Formula & Symmetry & Case & Functional & Remark & Result \\
\hline
TlLuS2 & P-3m1 & - & hybrid DFT (HSE06) & - & net magnetic moment 0.00 μB per atom \\
monoclinic Na3PaSe4 & P2/c, #13 & - & DD-r2SCANH with spin-orbit coupling & - & excess of the least direct gap over the band gap by DD-r2SCANH 0.02 eV \\
rhombohedral Sc2SnS & R-3m, #166 & - & DFT-PBE & - & formation energy -1.24 eV per atom \\
rhombohedral ZrIBr & R3m, #160 & - & r2SCAN+D4 & - & formation energy -1.24 eV per atom \\
Na2Nb4O11 & P1 & - & r2SCANh & - & net magnetic moment 0.00 μB per atom \\
rhombohedral rubidium hexafluoroniobate & R-3m, #166 & - & DFT-PBE & - & density 3.26 g/cm³; energy above competing phases -180 meV/atom; cohesive energy 5.02 eV/atom \\
CaLaV2O6 & R32 & double counting: following, kelvin: 600 & PBEsol+DMFT at 600 K & - & magnetic ions' share of the states at the poorer edge of the gap by DMFT, taken as 0 if there is no gap or a wide band sets it 0.0 % \\
monoclinic Nb3P7 & Cm, #8 & - & DFT (r2SCAN) & - & formation energy -0.68 eV per atom \\
cubic LiErRh2 & Fm-3m, #225 & - & DFT (r2SCAN) & 4f moments left out & net magnetic moment 0.00 μB per atom \\
tetradymite-type Bi2Te2Se & R-3m, #166 & - & r2SCAN+rVV10 & - & net magnetic moment 0.00 μB per atom \\
defect chalcopyrite magnesium gallium selenide & - & - & HSE06+D3 & - & volume 24.2 Å³ per atom \\
Hf5Ga4Pb & P4/m & - & DFT (r2SCAN) & - & volume 19.3 Å³ per atom \\